formula & symmetry & case & functional & remark & result \\
\hline
FeMnRb$_{2}$C$_{6}$N$_{6}$ & Fm$\bar{3}$m, cubic & using the Cs$_{2}$MnFeC$_{6}$N$_{6}$ cell parameters & DFT-PBEsol & - & density of states within about 0.4 eV of the Fermi energy 0.265 states/eV per atom; spin polarisation near the Fermi level -91.53 %; shear modulus (VRH average) 27.51 GPa; isotropic Young's modulus in the Voigt–Reuss–Hill (VRH) scheme 74.64 GPa; elastic modulus C$_{11}$ 234.5 GPa; elastic modulus C$_{12}$ 12.71 GPa \\
Zn$_{5}$CaO$_{6}$ & P3m1, trigonal & - & DFT-PBEsol & - & calculated min. direct gap 0.841 eV \\
BiGd$_{4}$SbS$_{4}$ & P4/mmm, tetragonal & - & DFT-HSE06 & - & calculated energy gap 0.00 eV \\
NiFeCe$_{2}$N & P4/mmm, tetragonal & - & DFT-PBEsol & - & lowest zone-center optical phonon frequency (negative if imaginary) -62.92 1/cm \\
Co5AlCu & I4mm & - & DFT-HSE06 & doubtful & cell volume per atom 12.0 Å3/atom \\
Cd4GeSiO8 & P2/m & +0.8% biaxial strain in the (010) plane & DFT-HSE06 & - & electron effective mass m* 0.22 m_0 \\
YPtPdIn & P63mc & - & DFT-HSE06 & - & calculated energy gap 0.00 eV \\
Mg5Pt6Al & Immm & - & r²SCAN+rVV10 & - & formation energy per atom -0.93 eV/atom \\